formula	space group	method	single-crystal elastic constant C11 [GPa]	single-crystal elastic constant C12 [GPa]	single-crystal elastic constant C13 [GPa]	single-crystal elastic constant C33 [GPa]	single-crystal elastic constant C44 [GPa]	single-crystal elastic constant C66 [GPa]
ZnTi$_2$Zr	P4/mmm	r2SCAN meta-GGA	146	94.9	65.3	100	60.7	93.0